Simulation summary

With r²SCAN+rVV10, we obtain for one H2O molecule in HfSiO₄ (amorphous) (at the minimum-energy site of one simulation cell, centre 2.01 Å from the closest atom of the guest-free glass, closest contact H···O = 1.41 Å) (remark: not checked against measurements; a learned potential made the glass; bonds of the glass change; for the intact gas, which may also react with the glass) an insertion energy (from the gas phase, negative when bound) of -1.35 eV and a change in zero-point energy on dissolution of 0.10 eV.